{"formula": "orthorhombic SrAu2SiSe4", "sg": "I222, orthorhombic", "case": "(010) face, 19.3 Å film", "xc": "WC", "remark": "doubtful: it includes the strain energy of another functional's geometry", "E_surf [J m-2]": 0.45}
{"formula": "HfPt4S2Se8", "sg": "P-3m1", "case": "neutral Se vacancy (site 4 of 4), 45-atom cell", "xc": "r²SCAN+rVV10", "calculated electronic gap between occupied and empty levels [eV]": 0.096}
{"formula": "Cs2Rb2Cd4Sb3As", "sg": "I4mm", "xc": "MACE-MPA-0 (machine-learned potential)", "bulk modulus B0 [GPa]": 17}
{"formula": "tetragonal BaZn2Bi2", "sg": "I4/mmm, tetragonal", "case": "Va_Ba×, 25-atom cell", "xc": "HSE06 hybrid DFT", "mean density of states in a window of roughly ±0.4 eV centred on EF [states/eV per atom]": 0.256}
{"formula": "InGa4As4Sb", "sg": "Cm", "case": "neutral As vacancy (site 4 of 4), 30-atom cell, from the pure elements", "xc": "mBEEF", "remark": "doubtful: it includes the strain energy of another functional's geometry", "formation energy [eV]": 3.76}
{"formula": "Pd8InAl2", "sg": "C2/m", "case": "(100) surface, 19.3 Å film", "xc": "HSE06 hybrid DFT", "calculated band-gap energy [eV]": 0.00}
{"formula": "monoclinic ZrCoSi", "sg": "P21/m, monoclinic", "case": "(010) face, 7.5 Å film", "xc": "r2SCAN meta-GGA", "work function [eV]": 4.23}
{"formula": "Ni2AgIn2", "case": "(11-20) film, about 9 Å thick, with Au for the outermost Ag", "xc": "DFT (PBEsol)", "work function [eV]": 4.50}